{"compound": "amorphous InGaZnO4 (a-InGaZnO4)", "system": "O atom (bonded to 2 In, 1 Ga and 1 Zn; 2.54 Å from the defect) at an O vacancy holding one H (charge +1; as H on metal; the missing O was bonded to 2 In, 1 Ga and 1 Zn; nearest metals Ga at 2.0 Å, In at 2.3 Å, Zn at 2.3 Å, In at 2.4 Å and Zn at 3.3 Å)", "method": "LAK on r²SCAN geometries", "remark": "such values missed their lab check; a learned potential made the glass", "C_Q(¹⁷O) [MHz]": 2.03}